Calculated properties

Formula; Space group; Method; Electronic DOS in a window of about ±0.2 eV centered on the Fermi energy [states/eV per atom]; Fermi-surface average of vF [10⁵ m/s]; G_Hill [GPa]; VRH Young's modulus [GPa]; C11 [GPa]; C12 [GPa]
AlNiPt; I4mm; PBEsol; 0.437; 5.197; 74.46; 199.5; 276.5; 167.4